Computed values

- tetragonal BaSc₂As₂ in I4/mmm, no. 139, (101) slab, 8.3 Å thick layer: SCAN+rVV10 calculated E_g 0.0 eV
- orthorhombic NaNiO₂ in Pmmn, no. 59, (100) slab, 7.0 Å thick layer: HSE (remark: doubtful) calculated E_g 1.3 eV
- W2Mo in I4/mmm, (100) surface, 11.0 Å film: r2SCAN+SOC calculated E_g 0.0 eV
- tetragonal AlZrTaO₆ in P4₂nm, no. 102, (100) slab, 7.0 Å thick layer: HSE calculated E_g 4.7 eV
- hexagonal ScAgZn₄ in P6₃mc, no. 186: HSE calculated E_g 0.0 eV
- monoclinic SrCa₅SeTe₅ in Cm, no. 8: HSE calculated E_g 2.4 eV
- monoclinic La₂AlSi in P2₁/m, no. 11, (100) slab, 11.7 Å thick layer: AM05 calculated E_g 0.0 eV
- RhCo4 in I4/mmm, (110) surface, 7.2 Å film: HSE calculated E_g 0.0 eV